Calculated properties

monoclinic HfO2(-111) hydroxylated to 2.3 bridged and 2.3 terminal OH groups/nm², N atom (bonded to 2 C and Si) of intact adsorbed SiH2(NMe2)2, 0.76 nm⁻² coverage
functional: PBEsol ΔSCF on r2SCAN+rVV10 geometries
remark: not checked against measurements; a bond of the surface opens
core-level N 1s binding-energy shift (relative to N bonded to 2 C and Si in gaseous SiH2(NMe2)2): -0.72 eV

GaN with SiO2 films on its polar faces, N atom (bonded to 1 Si at 1.83 Å and 3 Ga at 1.93 to 1.96 Å; 3.1 Å from the defect's centre; 0.7 Å into the GaN from the interface at the N face (000-1) of GaN) at an N dangling bond (backed by three Ga) with O in place of the N (charge 0; 1.1 Å into the GaN from the interface at the N face (000-1) of GaN) in a stack
functional: HSE06 ΔSCF
remark: atoms' shifts narrowly missed their lab check; one small model of the interface
N 1s BE shift vs. the same atom without the defect: 0.10 eV

clean Ge(100)-p(2×2) with buckled dimers, N atom (in C9H17N2Zr; bonded to 2 C and Zr) of the adsorbed product of the step ZrCp(NMe2)3 → Zr(C5H5)(NMe2)2* + NMe2*, 0.78 nm⁻² coverage
functional: r2SCAN ΔSCF on r2SCAN+rVV10 geometries
remark: not checked against measurements; the product may have lower forms
shift in N 1s binding energy from N bonded to 2 C and Zr in gas-phase ZrCp(NMe2)3 (mean over 3 atoms): 0.54 eV
initial-state part of the N 1s shift (relative to N bonded to 2 C and Zr in gaseous ZrCp(NMe2)3, a mean over 3 such atoms): 2.19 eV
final-state (screening) part of the N 1s shift (relative to N bonded to 2 C and Zr in gaseous ZrCp(NMe2)3, a mean over 3 such atoms): -1.65 eV

gaseous aminotrimethylsilane (SiMe3(NH2)), N atom (bonded to 2 H and Si), one molecule in free space
functional: CCSD(T) with a fixed core hole on r2SCAN+rVV10 geometries
N 1s core-level shift with respect to N bound to 3 H atoms in gaseous NH3: -1.37 eV

hydroxylated monoclinic ZrO2 (-111) facet with 4.5 μ-OH groups per nm², N atom (in C6H16HfN2; bonded to 2 C and Hf; accepting an H bond from O) of the adsorbed product of the step O-H* + O-Hf(NEtMe)3* → (O)2Hf(NEtMe)2* + HNEtMe (earlier: Hf(NEtMe)4 binds at O-H and loses NEtMe as HNEtMe), 0.75 nm⁻² coverage
functional: HSE06 ΔSCF on r2SCAN+rVV10 geometries
remark: not checked against measurements; the product may have lower forms
ΔBE(N 1s) relative to N bonded to 2 C and 1 Hf in Hf(NEtMe)4(g): -0.57 eV

hexagonal BN, complex of a substitutional Be impurity at the B site and a substitutional Al impurity at the B site, at the measured lattice, charge -1, atom: N with 2 B at 1.44 to 1.67 Å, 1 Be at 1.62 Å and 1 Al at 1.77 Å, part of the defect
functional: PBEsol ΔSCF on r2SCAN geometries
remark: such values missed their lab check
N 1s core-level shift relative to the perfect crystal: -1.81 eV

clean Cu(111) surface, N atom (in a molecule with no bond to the surface; bonded to 3 C) of intact adsorbed NEt3, 1.14 nm⁻² coverage
functional: PBEsol ΔSCF on r2SCAN+rVV10 geometries
remark: not checked against measurements; a charge-transfer final state, so the main line may lie higher
core-level N 1s binding-energy shift (relative to N bonded to 3 C in gaseous NEt3, after adding the adsorbate-free surface's work function): -0.42 eV

Al0.25Ga0.75N with Si3N4 films on its polar faces, N atom (bonded to 1 Si at 1.78 Å, 1 Al at 1.92 Å and 2 Ga at 1.99 to 2.07 Å; 0.0 Å from the defect's centre; 0.6 Å into the Al0.25Ga0.75N from the interface at the N face (000-1) of Al0.25Ga0.75N) at an N dangling bond (backed by two Ga and one Al) (charge +1; 0.6 Å into the Al0.25Ga0.75N from the interface at the N face (000-1) of Al0.25Ga0.75N) in a stack
functional: PBEsol ΔSCF on HSE06 geometries
remark: atoms' shifts narrowly missed their lab check; one small model of the interface; the defect has rebonded away from its first site
N 1s XPS peak shift towards higher binding energy from the mean peak position inside defect-free Al0.25Ga0.75N: 0.96 eV
N 1s core-level shift in the initial-state approximation, relative to the average for atoms inside the Al0.25Ga0.75N in the absence of the defect: 0.84 eV
final-state contribution to the N 1s binding-energy shift relative to the mean line inside defect-free Al0.25Ga0.75N: 0.12 eV